Computed values

Task: estimate the PBEsol result for ZrSnO3 [P4mm, tetragonal] (+0.5% [110] uniaxial strain).
Answer: calculated band gap E_g 1.25 eV

Task: estimate the HSE12s+SOC result for Cu2NiIr [C2/m, monoclinic].
Answer: calculated band gap E_g 0.00 eV